Calculated properties

When the reaction O-Hf(NEtMe)3* + glycol → O-Hf(NEtMe)2(OCH2CH2OH)* + HNEtMe (co-reactant's ligand exchange; following O-H* + Hf(NEtMe)4 → O-Hf(NEtMe)3* + HNEtMe; the grafted Hf is bonded to one O and one OH of the surface) on hydroxylated (101) surface of α-cristobalite SiO$_{2}$, 4.9 OH nm⁻², all single silanols (1.63 nm² supercell) is calculated with r2SCAN+rVV10 (remark: this method missed its lab check on barriers), the E$_{a}$ from the adsorbed state is 0.18 eV, the relative energy of the transition state (zero = separated reactants) is -0.88 eV, the E$_{a}$,rev (from adsorbed products) is 1.00 eV and the overall kinetic barrier for reaction and desorption (largest cumulative climb between any state and a later one) is 0.93 eV.

When the reaction BH2* + H* → BH* + H2(g) (elimination from an adsorbed fragment; the group's H leaves with the other site's H) at the two atoms of one dimer (Si-BH2 and Si-H) on otherwise hydrogen-terminated Si(001) 2x1 surface (2.36 nm² supercell) is calculated with r2SCAN+rVV10 (remark: not checked against measurements), the E$_{a}$ is 2.72 eV.